Q: What does r2SCANh give for monoclinic Ta16Zn7CuO48 (C2/m)?
A: The mass density is 8.47 g/cm3 and the energy relative to competing phases is 10 meV/atom.

Q: What does r2SCAN+D4 give for orthorhombic BiLaSb (Cmcm)?
A: The mass density is 7.83 g/cm3, the energy relative to competing phases is 120 meV/atom and the N(E_F) is 0.49 per eV per atom.

Task: estimate the DFT (r2SCAN) result for triclinic Hf7AsO16 (P1).
Answer: mass density 9.79 g/cm3, energy relative to competing phases 64 meV/atom and cohesive energy E_c 7.30 eV per atom

Q: What does HSE06+D3 give for rhombohedral ErGeSe3 (R-3)?
A: The mass density is 6.24 g/cm3 and the energy relative to competing phases is 40 meV/atom.

Q: What does HSEsol give for monoclinic GaCd5Mg12Se6S12 (Cm)?
A: The mass density is 3.42 g/cm3.

Q: What does r2SCAN+rVV10 give for monoclinic ordered CuNbSe1.5S0.5 (P2_1/c) (spin-paired calculation)?
A: The mass density is 6.76 g/cm3, the cohesive energy E_c is 4.89 eV per atom and the N(E_F) is 0.032 per eV per atom.

Q: What does PBE0 give for monoclinic YCa15TlSi7O32 (Pm) (spin-paired calculation)?
A: The mass density is 3.39 g/cm3.

Q: What does DFT (r2SCAN) give for orthorhombic PtY2Ge (Amm2)?
A: The mass density is 8.16 g/cm3, the energy relative to competing phases is 15 meV/atom, the cohesive energy E_c is 5.63 eV per atom and the N(E_F) is 0.41 per eV per atom.

Q: What does DFT (r2SCAN) give for monoclinic Ti3Lu2Rb2O10 (P2_1/c)?
A: The mass density is 6.18 g/cm3 and the cohesive energy E_c is 6.36 eV per atom.

Task: estimate the DFT (r2SCAN) result for triclinic HeTi12Ge4 (P-1) (spin-paired calculation).
Answer: mass density 5.30 g/cm3, cohesive energy E_c 4.48 eV per atom and N(E_F) 0.761 per eV per atom

Q: What does DFT (r2SCAN) give for half-Heusler RhHfAs?
A: The mass density is 10.72 g/cm3, the energy relative to competing phases is -92 meV/atom and the cohesive energy E_c is 5.96 eV per atom.

Q: What does DFT (r2SCAN) give for orthorhombic AgLi5O4 (Fddd)?
A: The mass density is 3.40 g/cm3, the energy relative to competing phases is -5 meV/atom and the cohesive energy E_c is 3.82 eV per atom.

Q: What does DFT (r2SCAN) give for In2(CN2)3 (P6322)?
A: The mass density is 3.76 g/cm3, the energy relative to competing phases is 1 meV/atom and the cohesive energy E_c is 5.16 eV per atom.

Q: What does r2SCAN+rVV10 give for orthorhombic Al2InSb3 (C222)?
A: The mass density is 4.79 g/cm3, the energy relative to competing phases is 7 meV/atom and the cohesive energy E_c is 3.31 eV per atom.

Q: What does DFT (r2SCAN) give for Sn6SiO8 (F-43m)?
A: The mass density is 5.19 g/cm3 and the cohesive energy E_c is 4.80 eV per atom.

Q: What does r2SCAN+D4 give for Ra5Hg4As2 (P-3m1)?
A: The mass density is 7.36 g/cm3, the energy relative to competing phases is 63 meV/atom and the N(E_F) is 0.42 per eV per atom.

Q: What does r2SCAN+rVV10 give for monoclinic GaS (C2/c)?
A: The mass density is 3.65 g/cm3 and the cohesive energy E_c is 3.59 eV per atom.
In experiments on GaS (hexagonal, P63/mmc), the density is 3.75 g/cm³.

Task: estimate the DFT (r2SCAN) result for MgNi5Ge3 (P63/mcm).
Answer: mass density 7.98 g/cm3, cohesive energy E_c 4.24 eV per atom and N(E_F) 0.541 per eV per atom

Task: estimate the DFT (r2SCAN) result for hexagonal CaO (P6_3/mmc).
Answer: mass density 3.36 g/cm3, energy relative to competing phases 85 meV/atom and cohesive energy E_c 5.60 eV per atom
Experiment gives CaO (Fm-3m) a density of 3.32 g/cm³ (293 K, approximate) and a cohesive energy of 258 kcal/mol (298 K).

Task: estimate the DFT (r2SCAN) result for tetragonal Bi2Ir3Fe3V4Ti6 (I-4m2).
Answer: mass density 9.47 g/cm3, energy relative to competing phases 86 meV/atom, cohesive energy E_c 5.22 eV per atom and N(E_F) 0.52 per eV per atom

Q: What does DFT (r2SCAN) give for rhombohedral AlGaO3 (R32)?
A: The mass density is 5.30 g/cm3, the energy relative to competing phases is 20 meV/atom and the cohesive energy E_c is 5.67 eV per atom.

Q: What does DFT (r2SCAN) give for cubic ordered Hf0.25Ti0.75N (Pm-3m)?
A: The mass density is 7.76 g/cm3, the energy relative to competing phases is 37 meV/atom, the cohesive energy E_c is 6.85 eV per atom and the N(E_F) is 0.41 per eV per atom.

Q: What does DFT (r2SCAN) give for Fe (Im-3m) (no spin)?
A: The mass density is 9.14 g/cm3, the cohesive energy E_c is 3.61 eV per atom and the N(E_F) is 2.646 per eV per atom.
In the lab, Fe (bcc, Im-3m) shows a cohesive energy of 4.2 eV per atom. In the lab, Fe (α, Im-3m) shows a density of 7.87 g/cm³.

Q: What does DFT (r2SCAN) give for monoclinic Ir2BaS4 (P2_1/m)?
A: The mass density is 6.84 g/cm3, the energy relative to competing phases is 31 meV/atom and the cohesive energy E_c is 5.03 eV per atom.